Computed values

electron-induced heterolytic cleavage CClBrI → CClI⁺ + Br⁻ in the gas phase by r2SCAN-D4//ωB97X-D3(BJ) (remark: not checked against measurements) → thermochemical threshold at 0 K 7.56 eV
the gas-phase dissociative ionization e⁻ + PO2Cl → POCl⁺ + O + 2 e⁻ by r2SCAN-D4//ωB97X-D3(BJ) (remark: not checked against measurements) → thermochemical threshold at 0 K 15.80 eV
the gas-phase dissociative ionization e⁻ + RuMeF2 → RuF2⁺ + CH3 + 2 e⁻ by PBE0-D3(BJ)//ωB97X-D3(BJ) (remark: not checked against measurements) → thermochemical threshold at 0 K 12.32 eV
dissociative attachment of an electron to an isolated N(OH) molecule yielding OH⁻ and atomic N by r2SCAN-D4//ωB97X-D3(BJ) (remark: not checked against measurements) → thermochemical threshold at 0 K 1.58 eV
dissociation of an isolated ScOCl molecule into ScCl and O⁻ upon capture of a free electron by PBE0-D3(BJ)//ωB97X-D3(BJ) (remark: not checked against measurements; a ground state's spin is unsure) → thermochemical threshold at 0 K 5.58 eV
gas-phase ion-pair formation e⁻ + Ta(NMe2)4 → Ta(NMe2)3⁺ + NMe2⁻ + e⁻ by r2SCAN-D4//ωB97X-D3(BJ) (remark: not checked against measurements) → thermochemical threshold at 0 K 7.80 eV
the gas-phase dissociative electron attachment e⁻ + MoI4 → MoI3⁻ + I by ωB97M-V//ωB97X-D3(BJ) (remark: not checked against measurements; unsure, as CCSD(T) disagrees) → thermochemical threshold at 0 K -1.13 eV
gas-phase dissociative ionization e⁻ + WO(OMe) → W(OMe)⁺ + O + 2 e⁻ by PBE0-D3(BJ)//ωB97X-D3(BJ) (remark: not checked against measurements) → thermochemical threshold at 0 K 14.57 eV
gas-phase dissociative ionization e⁻ + AlMe2(NHMe) → AlMe2⁺ + NHMe + 2 e⁻ by PBE0-D3(BJ)//ωB97X-D3(BJ) (remark: not checked against measurements) → thermochemical threshold at 0 K 10.32 eV
gas-phase DI process e⁻ + As(SiH3)2 → As(SiH3)⁺ + SiH3 + 2e⁻ accompanied by isomerization of the fragment ion by B2GP-PLYP-D3(BJ)//ωB97X-D3(BJ) (remark: not checked against measurements) → thermochemical threshold at 0 K 10.93 eV
dissociation of an isolated AsH(CF3) molecule into As(CF3) and H⁻ upon capture of a free electron by r2SCAN-D4//ωB97X-D3(BJ) (remark: not checked against measurements) → thermochemical threshold at 0 K 2.26 eV
gas-phase dissociative electron attachment e⁻ + AlH2(NEtMe2) → AlH(NEtMe2) + H⁻ by ωB97M-V//ωB97X-D3(BJ) (remark: not checked against measurements) → thermochemical threshold at 0 K 1.59 eV